HSE12s gives Mn10PbSi (manganese lead silicide) in C2/m (remark: doubtful: it relaxed to a cell whose proportions differ from the given one's by over 8%) an electronic density of states near the Fermi level (within about 0.4 eV) of 0.355 states/eV per atom, a spin polarization near E_F of -32.45 % and a maximum spin magnetic moment on a single atom of 4.566 μ_B. r2SCAN+SOC gives ZrHf3Ge4Sb4 in I4mm (at 1 gigapascals) an electronic density of states near the Fermi level (within about 0.4 eV) of 0.326 states/eV per atom. LDA gives CuGe2As3 in Cm an electronic density of states near the Fermi level (within about 0.4 eV) of 0.143 states/eV per atom. optB88-vdW predicts that intermetallic MgZnIn in F-43m has an electronic density of states near the Fermi level (within about 0.4 eV) of 0.354 states/eV per atom. HSE12s gives intermetallic ZrNbAl in I4/mmm an electronic density of states near the Fermi level (within about 0.4 eV) of 0.695 states/eV per atom. r2SCAN+rVV10 predicts that CoNiAl4 in P4/mmm has an electronic density of states near the Fermi level (within about 0.4 eV) of 0.531 states/eV per atom. WC predicts that Ag2PdSn in P4/mmm has an electronic density of states near the Fermi level (within about 0.4 eV) of 0.405 states/eV per atom. r2SCAN+rVV10 predicts that LaCdSi (lanthanum cadmium silicide) in Cmcm has an electronic density of states near the Fermi level (within about 0.4 eV) of 0.595 states/eV per atom.